First-principles data

O-site N dopant in a-InGaZnO4 (3 K/ps quench), host O site with Ga/Zn/Zn/In neighbours originally at 1.85/1.97/2.14/2.21 Å / HSE (remark: a learned potential made the glass; not checked against measurements, and a related check on crystals missed; a single hole may be bound too weakly; one site in one model; includes a lasting rearrangement of the glass) / U_eff 0.19 eV
interstitial C near the SiO2/4H-SiC interfaces on both polar faces, 0.9 Å into the amorphous SiO2 from interface 1, the Si face, (0001), of 4H-SiC against SiO2, bonded to 1 C + 1 O + 1 Si at charge +2, bonded to 1 C + 2 Si at charge -2 / TASK (remark: one site in one model; the defect moves or rebonds away from this site; the same calculation in HSE06 missed its lab check) / effective correlation energy U for defect charge q = +1 1.34 eV / effective correlation energy U for defect charge q = 0 1.12 eV / effective correlation energy U for defect charge q = -1 0.68 eV